DFT results

[HSE06 hybrid DFT] rhombohedral Bi2Se3 in R-3m, Sc substituting for Bi, 1 in 14: theoretical largest energy gap near the Fermi level = 1.192 eV, theoretical highest occupied to lowest unoccupied eigenvalue gap = 1.192 eV; vs lab value: undoped Bi2Se3 (tetradymite, R-3m): band gap = 0.27 eV (298 K)